PBE+D3(BJ) run on Zr3SnS8 (P-3m1, No. 164), isolated sheet, 1L nanosheet finished: formation enthalpy = -1.3 eV/atom
GGA-PBE run on (110)-oriented CoTi surface (Pm-3m, No. 221), 8.3 Å thick layer (remark: doubtful) finished: electron spin polarization in an energy window around EF = 28.74 %
GGA-PBEsol run on H2Zn4AsPO10 (P1, No. 1) finished: me* = 0.39 m_e
r²SCAN run on (100)-oriented ThGe2 surface (Cmmm, No. 65), 8.0 Å thick layer finished: theoretical band-gap energy = 0.0 eV
GGA-PBE run on Sn3GeO8 (Cmmm, No. 65), gallium at the tin position (Ga_Sn) (site 1 of 2), sublattice concentration 1/6 finished: ΔE_sub = 1.3 eV
GGA-PBE run on In3Ga5Sb8 (Pm, No. 6), neutral gallium vacancy (V_Ga) (site 3 of 5), 32-atom supercell, referenced to the pure elements (remark: doubtful) finished: defect formation energy = 1.9 eV
GGA-PBE run on (110)-oriented alpha-Fe surface, 5.9 Å thick layer finished: total magnetic moment per atom = 2.6 μ_B/atom
GW (G0W0@PBEsol) run on Al4As2PSb (Pm) finished: theoretical band-gap energy = 1.3 eV
GGA-PBE run on SnBi, (100) film, about 9 Å thick, with In for the outermost Sn (remark: doubtful) finished: D(E) averaged from about 0.2 eV below to about 0.2 eV above EF = 0.519 states/eV per atom
HSE06@PBE run on delta-GaSe (P6_3mc, No. 186), isolated sheet, 1L nanosheet finished: E_vac − E_CBM = 3.3 eV; vs measured: GaSe (phase not stated): electron affinity = 3.35 eV
rVV10 run on BP (R3m), Si substituting for P, 1 in 25 (remark: doubtful) finished: ΔE_sub = 1.4 eV
PET-OMat-S (machine-learned potential) run on TaNb3AsP3 (Cm) finished: formation enthalpy = -0.9 eV/atom